Q: What does transition-state theory on r2SCAN+rVV10 give for the reaction C9H13O3Si* + H2 → SiPh(OMe)3 + H* at a full inhibitor layer of trimethoxy(phenyl)silane (bound by SiPh(OMe)3 → SiC9H13O3* + ½ H2; 1.3 per nm²) on bare W(110) (1.48 nm² cell, gas at 10 Pa) (remark: this method missed its lab check on layers' densities and losses; some of the layer's molecules broke further as it was packed; the loss may only thin the layer)?
A: The log₁₀ of the net reaction rate per surface site (s⁻¹) at 150 °C, side reactions ignored is -26.4, the log₁₀ of the net reaction rate per surface site (s⁻¹) at 250 °C, side reactions ignored is -17.0, the log₁₀ of the net reaction rate per surface site (s⁻¹) at 350 °C, side reactions ignored is -11.0 and the log₁₀ of the net reaction rate per surface site (s⁻¹) at 450 °C, side reactions ignored is -7.6.

Q: What does transition-state theory on HSE06-D3(BJ)//r2SCAN+rVV10 give for the reaction O-[C3H9Si]* + Ni(dmap)2 → O-Ni(dmap)* + [C3H9Si]dmap (Ni(dmap)2 = bis(1-dimethylamino-2-propoxo)nickel) at a full inhibitor layer of (dimethylamino)trimethylsilane (bound by SiMe3(NMe2) + H* → SiC3H9* + C2H7N; 0.7 per nm²) on SiOCH model surface of methylated a-SiO2 (2.8 Si-CH3/nm², 1.4 OH/nm²) (A = 1.45 nm², P = 10 Pa) (remark: not checked against measurements; an unconfirmed saddle; one patch of a glass that a learned potential made; the separated products may be too high; the slab may have a lower form; with estimated vibrations)?
A: The log₁₀ of the net reaction rate per surface site (s⁻¹) at 150 °C, side reactions ignored is -17.6, the log₁₀ of the net reaction rate per surface site (s⁻¹) at 250 °C, side reactions ignored is -14.5 and the log₁₀ of the net reaction rate per surface site (s⁻¹) at 350 °C, side reactions ignored is -12.4.